r²SCAN-D4/SMD//B3LYP-D4 run on aqueous Si–N bond hydrolysis in the silicon nitride model cluster Si(NH2)3-NH2 with assistance from H2PO4⁻, plus 3 explicit H2O, etchant conc. 1 M, proceeding associatively (remark: this method missed its lab check; ωB97M-V's Si-N barriers are far below those from measured etch rates) finished: Gibbs energy barrier at 25 °C (largest rise from the reactants or any minimum reached first, even off the path) = 75.6 kJ/mol, log10 of the Eyring rate per bond in s⁻¹ (25 °C, 1 mol/L of etchant) = -0.5